First-principles data

[DD-PBE0 on HSE06 geometries] zinc blende GaAs (F-43m, No. 216), manganese-for-gallium substitution, charge 0, spin 2, about C3v symmetry, nucleus: As with 3 Ga at 2.43 to 2.44 Å and 1 Mn at 2.52 Å, 2.52 Å from the atom with the most spin (remark: rough, as it's sensitive to the k-mesh; the isotropic part lacks core polarization): isotropic hyperfine coupling to arsenic-75 = 3.89 MHz, axial component T of the As-75 hyperfine tensor (A∥ = a_iso + 2T) = -11.0 MHz